Computed values

Calculations on ordered Cs$_{2}$PbCl$_{2}$I$_{0.5}$Br$_{1.5}$ (space group Amm2, orthorhombic) with HSE (remark: doubtful: it includes the strain energy of another functional's geometry) yield a formation energy from the elements of -1.7 eV/atom. Calculations on BaHfPb2O6 (space group P4mm) with GGA-PBEsol yield a formation energy from the elements of -2.2 eV/atom.